With r2SCAN meta-GGA, we obtain for a (001) slab of tetragonal Ta2Sn (space group I4/mmm, no. 139) a work function φ of 4.67 eV. Calculations on a (001) slab of tetragonal NiPdTe (space group P4/nmm, no. 129) (no spin) with r2SCAN meta-GGA yield a work function φ of 4.37 eV. With r2SCAN meta-GGA, we obtain for a (10-10) slab of hexagonal NbCrSi (space group P-62m, no. 189) a work function φ of 4.04 eV. With r2SCAN meta-GGA, we obtain for a (102) slab of monoclinic Mn2Pd3Sn (space group C2/m, no. 12) a work function φ of 4.37 eV. With r2SCAN meta-GGA, we obtain for the (001) surface of Ti5GaSb2 (space group I4/mcm) a work function φ of 3.66 eV. Calculations on the (0001) surface of Ga2CrTe4 (space group P-3m1) with r2SCAN+rVV10 yield a work function φ of 3.83 eV. Calculations on a (112) slab of tetragonal GdZrCu4Si4 (space group P4/mmm, no. 123) with r2SCAN meta-GGA yield a work function φ of 4.51 eV. Calculations on a (131) slab of orthorhombic LaPdCd2 (space group Cmcm, no. 63) with r2SCAN meta-GGA yield a work function φ of 3.37 eV. With r2SCAN meta-GGA, we obtain for a (310) slab of orthorhombic Nd2Co3Al9 (space group Cmcm, no. 63) (no spin) a work function φ of 3.33 eV. Calculations on a (31-4) slab of monoclinic ScTi2O5 (space group C2/c, no. 15) with r2SCAN meta-GGA yield a work function φ of 4.16 eV. Calculations on the (021) surface of Sc4N (space group C2/c) with r2SCAN meta-GGA yield a work function φ of 3.31 eV. Calculations on the (001) surface of LiBaN (space group P42/mmc) with r2SCAN meta-GGA yield a work function φ of 2.47 eV. With r2SCAN meta-GGA, we obtain for a (11-20) slab of trigonal LiY3Zn2 (space group P-3m1, no. 164) a work function φ of 3.44 eV. Calculations on a (112) slab of orthorhombic ZrRhP (space group Pnma, no. 62) with r2SCAN meta-GGA yield a work function φ of 4.05 eV. Calculations on a (10-13) slab of hexagonal YScAl (space group P6_3/mmc, no. 194) with r2SCAN meta-GGA yield a work function φ of 3.30 eV. Calculations on a (110) slab of cubic Ti2TcOs (space group Fm-3m, no. 225) with r2SCAN+rVV10 yield a work function φ of 4.64 eV. Calculations on a (107) slab of tetragonal Co2Al3 (space group I4/mmm, no. 139) with r2SCAN meta-GGA yield a work function φ of 4.39 eV. Calculations on a (010) slab of monoclinic Ag8GaAl2 (space group P2_1/m, no. 11) with r2SCAN meta-GGA yield a work function φ of 4.59 eV. With r2SCAN meta-GGA, we obtain for the (101) surface of Y2IrGa8 (space group P4/mmm) a work function φ of 3.72 eV. Calculations on the (210) surface of BaMgSn2 (space group Pnma) with r2SCAN meta-GGA yield a work function φ of 3.50 eV. Calculations on a (061) slab of orthorhombic Th2Cu2Tl (space group Cmmm, no. 65) with r2SCAN meta-GGA yield a work function φ of 3.36 eV. With r2SCAN+rVV10, we obtain for the (211) surface of ZrHg (space group P4/mmm) a work function φ of 3.92 eV. With r2SCAN meta-GGA, we obtain for a (111) slab of antiperovskite Ni3InN (no spin) a work function φ of 4.85 eV. Calculations on a (110) slab of monoclinic Sc5Cu2 (space group C2/c, no. 15) with r2SCAN meta-GGA yield a work function φ of 3.15 eV. With DFT (PBEsol), we obtain for a (121) slab of orthorhombic CaMoO3 (space group Pnma, no. 62) a work function φ of 3.43 eV. With r2SCAN meta-GGA, we obtain for a (0001) slab of trigonal Mn4FeGe3 (space group P-31m, no. 162) a work function φ of 4.14 eV. Calculations on the (100) surface of Dy2InGe2 (space group P4/mbm) with r2SCAN meta-GGA yield a work function φ of 3.86 eV. Calculations on the (11-22) surface of Mn5Ge3 (space group P63/mcm) with r2SCAN meta-GGA yield a work function φ of 4.27 eV. Calculations on a (110) slab of half-Heusler YbPtSb with r2SCAN+rVV10 yield a work function φ of 3.74 eV. With r2SCAN meta-GGA, we obtain for the (100) surface of Nb4Fe2N (space group Fd-3m) a work function φ of 3.44 eV. With r2SCAN meta-GGA, we obtain for a (20-21) slab of breithauptite (NiSb) (space group P6_3/mmc, no. 194) (no spin) a work function φ of 4.65 eV. Calculations on a (001) slab of orthorhombic Ti2Ge3Si (space group Pmma, no. 51) with r2SCAN meta-GGA yield a work function φ of 4.22 eV.